formula & case & theory & remark & stable charge across the gap of amorphous InGaZnO4 [e] \\
\hline
substitutional Ti on an Ga site near the amorphous Al$_2$O$_3$/amorphous InGaZnO$_4$ interface & distance to interface 2 = 0.5 Å, in a-InGaZnO$_4$, O coordination number 5 & TASK & one site in one model; shallow levels aren't counted & 1 \\